First-principles data

## In3GaSe4 (space group Cmmm), +1.5% uniaxial strain along [001]
r²SCAN results
a-axis length: 8.180 Å
cell parameter along the b axis: 11.56 Å
lattice parameter c: 4.148 Å
crystallographic density Dx: 6.183 g/cm^3
average nearest-neighbour interatomic distance: 2.870 Å
shortest Ga–neighbor distance in the first coordination shell: 2.944 Å